Task: estimate the r2SCAN result for Ga-site Pb (next to 1 N) in trigonal Ga7AlN5As3 (P3m1) (1 out of 14).
Answer: mean density of states in a window of roughly ±0.4 eV centred on EF 0.067 states/eV per atom